breakup of a free Ga(CF3) molecule into atomic gallium and CF3⁻ on electron capture | ωB97M-V//ωB97X-D3(BJ) (remark: not checked against measurements) | 0 K thermochemical threshold energy: 1.00 eV